Calculated properties

compound; case; method; remark; result
dissociation of adsorbed CHNH2 into CHNH* and H* on Si-terminated CoSi2(111); -; rev-vdW-DF2; this method missed its lab check; forward activation barrier from the adsorbed reactant 0.98 eV
a-In–Ga–Zn–O with cation ratio In:Ga:Zn = 1:2:1; "O atom (bonded to 1 In, 2 Ga and 1 Zn; 3.19 Å from the defect) at an O vacancy holding one H (charge +1; as H on metal; the missing O was bonded to 1 Ga and 3 Zn; nearest metals Zn at 1.7 Å, Zn at 1.9 Å, Zn at 2.1 Å, Ga at 2.7 Å and In at 3.5 Å)"; LAK on r2SCAN geometries; "such values missed their lab check; a learned potential made the glass"; ¹⁷O quadrupole coupling C_Q (eQV_zz/h) 1.42 MHz
gaseous ZrCl(OMe)2; name: chlorodimethoxozirconium; ωB97M-V without VV10//ωB97X-D3(BJ); -; dipole moment 3.54 D
unsupported (11-20) slab of corundum-type α-Al2O3 (space group R-3c) containing 6 cation layers; HCl adsorbed on both surfaces at 2 per 36 Å² each, indexed to lattice parameters 4.8, 4.8 and 13.0 Å; r2SCAN+rVV10; not checked against measurements; "surface energy σ (mean of both faces, relative to the crystal and free HCl at 0 K) 0.71 J m-2; E_rel (refs. bulk R-3c α phase and free HCl, 0 K) 132.2 meV per cation; [E(slab + n HCl) − E(bare slab) − n E(HCl)]/n -2.017 eV"